DFT results

Compound; Space group; System; Theory; Result
Ba₂ClCuO₂; R-3m; -; an optimally tuned hybrid (PBE-based); "SR exact-exchange weight from optimal tuning 28.6 %; spread Ω of the Wannier function used in the optimal tuning 1.37 Å²"
In₃N₂Y₇(010); Cmmm; -; r2SCAN; O adsorption energy (r2SCAN) -1.699 eV
Br₆Sn₂Sr(201); C2/m; atoms: as cut; r2SCAN+rVV10; "semilocal IP 7.15 eV; electron affinity χ from a semilocal functional 4.15 eV"
alpha-Ca₃N₂; -; -; r2SCAN; volume 18.5 Å³/atom
Hf₂Si(112); I4/mcm; -; r2SCAN; surface energy 2.39 J m⁻²
Ag3Cu3P2S8; P1; -; r2SCAN; ε∞ (r2SCAN) 7.51
AlGe₂TmZn(10-11); P3m1; -; RPBE; "adsorption energy of atomic hydrogen at the GGA-RPBE level -0.039 eV; CO adsorption energy (RPBE) -0.47 eV; ΔE(*H) − ΔE(*CO) (GGA-RPBE) 0.43 eV"
C₄Nb₂Ti₃(31-2); C2/m; -; the study of adsorption in HSE06+D4 (starting from r2SCAN's structures); "energy of adsorption of hydrogen from D4-corrected HSE06 -1.16 eV; energy of adsorption of chlorine from D4-corrected HSE06 -2.54 eV; HSE06+D4 adsorption energy difference (H minus Cl) 1.39 eV"
CsVN2; Fd-3m; -; r2SCAN; formation enthalpy -0.97 eV atom⁻¹
Bi₃FeO₇; C222₁; -; r2SCAN+rVV10; "largest site-resolved magnetic moment 2.23 μ_B; net magnetization 0.00 T; FM stabilisation energy against the most favourable competing order -15 meV per magnetic atom"
Al₁₅As₄CrSb₁₂; R3m; -; r2SCAN+rVV10, from the elastic constants; "longitudinal sound velocity vl (polycrystalline average) 4.79 km s⁻¹; polycrystalline shear wave velocity vs 2.54 km s⁻¹; Debye temperature (TD) derived from the elastic tensor 277 K"
K₂SiTe₄Zn; I-42m; -; r2SCAN+rVV10; net spin moment 0.00 Bohr magnetons per atom
AgKSn₃(110); I4mm; -; r2SCAN+rVV10; surface energy 0.60 J m⁻²
Mg₂MnO₆W; R3; -; HSE06; "calculated smallest valence-to-conduction band separation at the same k-point 3.43 eV; mass per unit volume 5.86 g/cc; ΔE vs. competing phases 16 meV atom⁻¹"
HfO₂₈Si₈Y₇; P1; -; r2SCAN; volume 12.8 Å³/atom
CCdN₂; R-3m; -; derived from HSE06, and from the study of doping limits (r2SCAN, against HSE06's band edges); width of the Fermi-level window between the doping limits 2.06 eV
ZnMn2Se4; Fd-3m; -; r2SCAN; "G-modulus 19 GPa; Young's modulus 53 GPa"
CdCu₂S₃SeSi; Cm; -; r2SCAN; net spin moment 0.00 Bohr magnetons per atom
Cu₂HfSn(10-13); P6₃/mmc; -; r2SCAN; workfunction 4.24 eV
Al₃Co₇(010); C2/m; -; r2SCAN; surface energy 2.26 J m⁻²
ordered Mg₀.₂Cd₀.₈S; I-4; -; DD-RSH-CAM with spin-orbit coupling; calculated bandgap difference (lowest direct − fundamental, DD-RSH-CAM) 0.00 eV
antifluorite Mg2Ge; Fm-3m; interstitial B; r2SCAN; "ΔV_rel(B_i) 15.6 Å^3; change in total magnetic moment of the cell on adding one B atom 0.00 μ_B"
CaO₃Ti(0001); R-3; -; r2SCAN+rVV10; surface energy 1.19 J m⁻²
Pd₇Se₄(001); P2₁2₁2; -; RPBE; "adsorption energy of atomic hydrogen at the GGA-RPBE level -0.06 eV; OOH adsorption energy (RPBE) 4.255 eV; ΔE(*H) − ΔE(*OOH) (GGA-RPBE) -4.31 eV"